First-principles data

hybrid DFT (HSE06) predicts that a neutral Ta vacancy defect (site 6 of 7) in ordered Ta$_{1.75}$Nb$_{0.25}$N [P3m1] (48-atom simulation cell) has a N(E) within ~0.4 eV of E$_{F}$ of 0.347 states/eV per atom. DFT-PBEsol gives Sb substituting for Ir in IrAl3 [P63/mmc] (12.5% Sb) an average distance from the dopant site to its 11 nearest neighbors of 2.963 Å and a change in average atomic volume of 4.252 %.